DFT results

| crystal | symmetry | system | functional | remark | result |
|---|---|---|---|---|---|
| Mg-La-Y compound Mg2LaY2 | Cmcm | - | r²SCAN | - | mean density of states in a window of roughly ±0.2 eV centred on EF 1.167 states/eV per atom |
| Rb-Na-Au-Bi compound RbNa2Au3Bi2 | R-3m | - | SOGGA11 | - | formation energy per atom -0.2 eV atom⁻¹ |
| In2Al3P2As3 | Cm | Te substituting for P (next to 4 Al), 1 in 6 | LAK | doubtful: it includes the strain energy of another functional's geometry | energy of substitution 1.6 eV |
| rubidium cobalt nickel sulfide (Rb2Co2NiS4) | Fmmm | (110) face, 9.8 Å thick layer | r²SCAN | - | average distance from each atom to its closest neighbor 2.414 Å; film thickness measured between the outermost atomic centers 8.322 Å; shortest interatomic contact 2.117 Å |
| Pd-Ni-Sn compound Pd9NiSn2 | P4/mmm | lead-for-tin substitution (Pb_{Sn}), 1/4 substitution | r²SCAN | doubtful: the cells may be in different spin or electronic states, so their differences needn't come from the stated change | net spin magnetic moment per cell 4.293 Bohr magnetons |
| HfGe | Fm-3m | (001) surface, 10.7 Å film | optB88-vdW | - | surface formation energy 1.1 J m⁻² |
| MnGeS4 | C2/m | - | r²SCAN | doubtful: it includes the strain energy of another functional's geometry | formation energy per atom -0.5 eV atom⁻¹ |
| In6NAs5 | P3m1 | neutral indium antisite on the arsenic site (In_{As}) (site 5 of 5), supercell size: 36 atoms, reference: pure elements | r2SCAN+D3(BJ)+SOC | doubtful: it includes the strain energy of another functional's geometry | E_form 2.3 eV |
| Ba6NO3F2 | C2/m | potassium-for-barium substitution (K_{Ba}) (site 2 of 2), 1/18 substitution | BEEF-vdW | - | mean density of states in a window of roughly ±0.4 eV centred on EF 0.167 states/eV per atom |
| zirconium platinum selenide (ZrPtSe4) | C2/m | ultrathin sheet, 2-layer-thick film | r2SCAN+rVV10+SOC | - | electron affinity 4.8 eV |
| TiPt2S2Se4 | P-3m1 | neutral Se-on-S antisite, 36-atom cell | r2SCAN+D3(BJ) | - | mean density of states in a window of roughly ±0.4 eV centred on EF 0.288 states/eV per atom |
| Ti3C2O | C2/m | neutral titanium-site vacancy (V_{Ti}) (site 1 of 2), 36-atom host supercell | r²SCAN | - | average outward displacement of the defect's nearest neighbors 0.088 Å; largest displacement magnitude among host-lattice atoms 0.136 Å |
| calcium tantalum oxide (Ca2Ta2O7) | C2/m | - | M08-HX | - | theoretical largest Eg near the Fermi energy 8.449 eV; theoretical energy gap between occupied and unoccupied states 8.449 eV |
| Ca2Ir2RuAu | C2/m | - | PET-OMat-S (machine-learned potential) | - | average volume per atom 19 A^3/atom |
| InAl5N3P3 | P3m1 | antimony-for-phosphorus substitution (Sb_{P}) (next to 3 Al and 1 In), 1/12 substitution | optB88-vdW | - | mean density of states in a window of roughly ±0.4 eV centred on EF 0.102 states/eV per atom |
| Rh-In-Sn compound Rh2In2Sn | P4/mbm | (100) face, 10.6 Å thick layer | vdW-DF-cx | - | mean density of states in a window of roughly ±0.2 eV centred on EF 0.610 states/eV per atom |
| Mg-Au compound Mg5Au3 | P63/mcm | lithium-for-magnesium substitution (Li_{Mg}) (8-fold site), 1/20 substitution | PBEsol | - | energy of substitution 0.0 eV |
| hafnium titanium tin sulfide (HfTiSnS6) | Cm | ultrathin sheet, 1-layer | PET-OMat-S+D3(BJ) (machine-learned potential) | - | cleavage energy 0.4 J m⁻² |
| silver indium aluminum selenide (Ag3InAl2Se6) | I-4 | lead-for-aluminum substitution (Pb_{Al}) (site 3 of 3), 1/4 substitution | OFR2 | doubtful: it includes the strain energy of another functional's geometry | energy of substitution 2.0 eV |
| calcium molybdenum oxide (CaMoO4) | C2/m | bismuth-for-calcium substitution (Bi_{Ca}) (site 1 of 2), 1/4 substitution | PBEsol | - | net spin magnetic moment per cell 1 Bohr magnetons; maximum local spin moment 0.170 Bohr magnetons |
| vanadium aluminum oxide (VAl4O7) | Cmcm | tantalum-for-vanadium substitution (Ta_{V}), 1/4 substitution | r2SCAN+D3(BJ) | doubtful: it includes the strain energy of another functional's geometry | energy of substitution 2.9 eV |
| Ta-Pd compound TaPd7 | C2/m | neutral palladium-site vacancy (V_{Pd}) (next to 10 Pd and 2 Ta), in the palladium-rich limit, using a cell of 32 atoms | r2SCAN+SOC | doubtful: it includes the strain energy of another functional's geometry | E_form 1.9 eV |
| Mg2SiSe4 | Fd-3m | - | r²SCAN | - | average volume per atom 22 A^3/atom |
| tantalum vanadium rhenium silicide (Ta2V3Re6Si) | Amm2 | - | N12 | - | average volume per atom 14 A^3/atom |